Simulation summary

Within r2SCAN+rVV10, Ca3EuO4 (R-3m) is found to have a shear elastic modulus of 79 GPa and a Young's modulus E of 193 GPa. Sn₁₂HfSr₃O₁₆ (#1) was studied in r2SCAN, where its shear elastic modulus equals 16 GPa and its Young's modulus E equals 41 GPa. Ge₅Se₆ (#12) was studied in r2SCAN, where its shear elastic modulus equals 22 GPa and its Young's modulus E equals 56 GPa. NiLa₂O₄ (#138) was studied in r2SCAN, where its shear elastic modulus equals 47 GPa and its Young's modulus E equals 128 GPa. Within r2SCAN, Al₁₅Ni₃Ge₄ (#229) is found to have a shear elastic modulus of 58 GPa and a Young's modulus E of 141 GPa. Within r2SCAN, lead-tin yellow type I (Pb₂SnO₄) (#135) is found to have a shear elastic modulus of 15 GPa and a Young's modulus E of 42 GPa. Pd₇Ca (#225) was studied in r2SCAN, where its shear elastic modulus equals 41 GPa and its Young's modulus E equals 112 GPa. SrYAl3O7 (Cmm2) was studied in r2SCAN, where its shear elastic modulus equals 59 GPa and its Young's modulus E equals 151 GPa. Hf₄MgN₅ (#87) was studied in r2SCAN, where its shear elastic modulus equals 182 GPa and its Young's modulus E equals 443 GPa. Tl₂SiS₃ (#2) was studied in r2SCAN+rVV10, where its shear elastic modulus equals 9 GPa and its Young's modulus E equals 25 GPa. bismuth diselenide (BiSe₂) (#12) was studied in r2SCAN+D4, where its shear elastic modulus equals 14 GPa and its Young's modulus E equals 36 GPa. Sb₄Se₃ (#166) was studied in r2SCAN+D4, where its shear elastic modulus equals 19 GPa and its Young's modulus E equals 48 GPa.